| crystal | case | functional | Cl-La separation at the saddle point (bond formed in the reaction) [angstrom] | Si-F separation at the saddle point (bond formed in the reaction) [angstrom] | Si-Cl separation at the saddle point (bond broken in the reaction) [angstrom] | F-La separation at the saddle point (bond broken in the reaction) [angstrom] | lower-bound estimate of the imaginary harmonic frequency at the transition state [1/cm] |
|---|---|---|---|---|---|---|---|
| LaF3(0001) | ligand transfer F* + SiCl(CH3)3 → Cl* + SiF(CH3)3, which hands Cl to a top La atom (originally bonded to 9 F), 1.33 nm² cell | r²SCAN+rVV10 | 2.89 | 1.90 | 2.38 | 2.63 | 90 |